Calculated properties

* a-InGaZnO₄ at a low density of 4.75 g/cm³, O atom (bonded to 2 Ga and 1 Zn; 3.16 Å from the defect) at interstitial H (charge +1; as a hydroxyl; nearest metals Ga at 2.4 Å, Ga at 2.6 Å, Zn at 2.7 Å, Zn at 2.9 Å and In at 3.2 Å): HSE06 on r²SCAN geometries (remark: such values missed their lab check; a learned potential made the glass) electric quadrupole coupling constant C_Q of the O-17 nucleus 5.33 MHz
* Ga₂O₃ in the amorphous state, O atom (bonded to 3 Ga; 2.69 Å from the defect) at interstitial H (charge -1; as H on metal; nearest metals Ga at 1.5 Å, Ga at 2.9 Å, Ga at 2.9 Å, Ga at 3.0 Å and Ga at 3.3 Å): r²SCAN (remark: such values missed their lab check; a learned potential made the glass; usually not the lowest form at this charge) electric quadrupole coupling constant C_Q of the O-17 nucleus 6.31 MHz, asymmetry parameter η of the electric field gradient tensor 0.26